Calculated properties

crystal & space group & system & experiment & method & remark & specific surface energy [J m⁻²] \\
\hline
Y$_{2}$Ni$_{2}$Ga (010) surface & Immm & t$_{film}$ = 13.2 Å & - & mBEEF & doubtful: it includes the strain energy of another functional's geometry & 1.32 \\
Ba$_{2}$La$_{4}$As$_{3}$N$_{2}$ (101) surface & I4/mmm & t$_{film}$ = 9.5 Å & - & PET-MAD-S 1.6 (machine-learned potential) & - & 0.72 \\
Sc2PdAg & Fm-3m & (110) surface, 7.0 Å film & - & GGA-PBEsol & - & 1.28 \\
CdHgZn$_{3}$Te$_{5}$ (11$\bar{2}$0) surface & R3m & t$_{film}$ = 4.4 Å & - & HSE & - & 0.16 \\
Sr$_{4}$AuGa (110) surface & P4/mmm & t$_{film}$ = 10.9 Å & - & PET-OMat-S (machine-learned potential) & - & 0.34 \\
Ga2AlP2Sb & Cm & (010) surface, 8.0 Å film & - & MACE-MPA-0+D3(BJ) (machine-learned potential) & - & 0.84 \\
ordered Ti$_{2}$Ge$_{0.5}$Si$_{0.5}$ (101) surface & P4/mcc & t$_{film}$ = 9.6 Å & - & GGA-PBEsol & - & 2.19 \\
Mg$_{2}$La$_{3}$Au$_{3}$Sn (010) surface & Amm2 & t$_{film}$ = 6.5 Å & - & HISS & doubtful: it includes the strain energy of another functional's geometry & 1.13 \\
TlCuF3 & I4/mcm & (100) surface, 5.9 Å film & - & r2SCAN+rVV10+SOC & doubtful: it includes the strain energy of another functional's geometry & 0.48 \\
V$_{3}$Mo (001) surface & Cmcm & t$_{film}$ = 6.4 Å & - & r2SCAN+D3(BJ) & - & 3.31 \\
Ca$_{2}$MgNi$_{2}$ (100) surface & Immm & t$_{film}$ = 12.4 Å & - & OFR2 & doubtful: it includes the strain energy of another functional's geometry & 0.98 \\
Ag$_{2}$Al (110) surface & P4/nmm & t$_{film}$ = 8.1 Å & - & r²SCAN & - & 1.02 \\
ordered Ba$_{0.75}$Ca$_{0.25}$ (110) surface & P4/mmm & t$_{film}$ = 10.1 Å & - & GGA-PBEsol & - & 0.39 \\
Y2Al & Pnma & (001) surface, 14.1 Å film & - & PET-OMat-S (machine-learned potential) & - & 1.14 \\
Nb2Mo & I4/mmm & (100) surface, 8.0 Å film & - & HSE & doubtful: it includes the strain energy of another functional's geometry & 2.98 \\
La$_{3}$Mn$_{2}$N$_{5}$ (100) surface & Immm & t$_{film}$ = 3.6 Å & - & r²SCAN & not the ground state & 0.86 \\
Ti$_{2}$W$_{2}$C$_{3}$ (010) surface & C2/m & t$_{film}$ = 7.6 Å & - & SCAN+rVV10 & doubtful: it includes the strain energy of another functional's geometry & 3.70 \\
Ti$_{4}$C$_{2}$AsP (11$\bar{2}$0) surface & P$\bar{6}$m2 & t$_{film}$ = 6.3 Å & - & GGA-PBEsol & - & 2.43 \\
SiC & Amm2 & (010) surface, 15.7 Å film & SiC (hexagonal, P63mc): mean surface energy 3 J/m² & HISS & doubtful: it includes the strain energy of another functional's geometry & 2.87 \\
Rb2MgCl2I2 & I4/mmm & (100) surface, 5.1 Å film & - & r2SCAN+rVV10 & - & 0.26 \\
Ba$_{2}$NiO$_{4}$ (001) surface & I4/mmm & t$_{film}$ = 19.3 Å & - & HSE & doubtful: it includes the strain energy of another functional's geometry & 0.29 \\
K$_{2}$Ni$_{3}$Se$_{4}$ (010) surface & Fddd & t$_{film}$ = 5.2 Å & - & HISS & doubtful: it includes the strain energy of another functional's geometry & 0.89 \\
Ag2Al7 & P-31m & (11-20) surface, 5.1 Å film & - & EAM (force field) & - & 1.07 \\
Zr$_{3}$Ni$_{2}$Si$_{4}$ (110) surface & C2/m & t$_{film}$ = 10.8 Å & - & GGA-PBEsol & - & 2.08 \\
MgCd$_{2}$Hg$_{2}$Te$_{5}$ (100) surface & Imm2 & t$_{film}$ = 9.2 Å & - & DFT-LDA & doubtful: it includes the strain energy of another functional's geometry & 0.32 \\
KPbBi (10$\bar{1}$0) surface & P6$_{3}$mc & t$_{film}$ = 16.1 Å & - & r²SCAN & - & 0.52 \\
In$_{2}$AlAs$_{2}$Sb (010) surface & Cm & t$_{film}$ = 10.8 Å & - & HSE & - & 0.52 \\
In$_{4}$GaP$_{4}$Sb (010) surface & Imm2 & t$_{film}$ = 8.4 Å & - & HSE & doubtful: it includes the strain energy of another functional's geometry & 0.57 \\
Sc$_{3}$Te$_{4}$ (110) surface & C2/m & t$_{film}$ = 11.6 Å & - & DFT-LDA & doubtful: it includes the strain energy of another functional's geometry & 0.76 \\
ordered In$_{0.6}$Ga$_{0.4}$P (100) surface & I$\bar{4}$m2 & t$_{film}$ = 6.0 Å & - & PET-OMAD-S (machine-learned potential) & - & 0.79 \\
BaIrIn$_{2}$ (11$\bar{2}$0) surface & R3m & t$_{film}$ = 4.7 Å & - & r²SCAN & - & 0.68 \\
LaNiAgSi2 & P4/nmm & (100) surface, 6.3 Å film & - & HSE & doubtful: it includes the strain energy of another functional's geometry & 1.49 \\